vdW-DF3-opt2 gives rhombohedral Li2PbGeCl6 (space group R3, no. 146) a reciprocal of the direction-averaged inverse hole effective mass of 4.275 m₀.
WC predicts that a (10-10)-oriented surface of trigonal Sr2Ni3 (space group P-3m1, no. 164) (t_film = 7.0 Å) has an electronic density of states near the Fermi level (within about 0.2 eV) of 1.046 states/eV per atom, a spin polarization P close to the Fermi level of -41.13 % and a largest on-site spin moment of 0.534 μ_B.
PBEsol gives a (10-11)-oriented surface of rhombohedral MgHfO3 (space group R-3, no. 148) (t_film = 13.1 Å) an ionisation energy of 6.26 eV.
r2SCAN gives neutral V_{Ge} in orthorhombic Sr2GeTe4 (space group Ama2, no. 40) (28-atom simulation cell, with respect to the elemental phases) a defect formation energy of 2.08 eV.
r2SCAN gives a (010)-oriented surface of monoclinic Na2UO3 (space group C2/m, no. 12) (t_film = 15.3 Å) a largest on-site spin moment of 1.673 μ_B.
HISS gives neutral P_{Zr} (site 3 of 3) in monoclinic Zr5P2Se4 (space group C2/m, no. 12) (33 atoms per supercell) an electronic density of states near the Fermi level (within about 0.4 eV) of 0.245 states/eV per atom.
WC gives a (110)-oriented surface of cubic SnPtGe (space group F-43m, no. 216) (t_film = 4.4 Å) a work function Φ of 4.49 eV.
r²SCAN+SOC gives a (001)-oriented surface of orthorhombic LaO3 (space group Cmcm, no. 63) (t_film = 8.3 Å) a computed energy gap of 0.82 eV.